DFT results

Ba<sub>2</sub>SrUO<sub>6</sub> (space group P2<sub>1</sub>/c, no. 14) by r2SCAN -> r.m.s. amplitude of vibration of uranium parallel to the a axis at 298 K 0.063 Å, b-axis RMS displacement of U at 298 K 0.064 Å, rms thermal displacement of U atoms parallel to c at 298 K 0.065 Å, r.m.s. amplitude of vibration of oxygen parallel to the a axis at 298 K 0.112 Å, b-axis RMS displacement of O at 298 K 0.119 Å, rms thermal displacement of O atoms parallel to c at 298 K 0.117 Å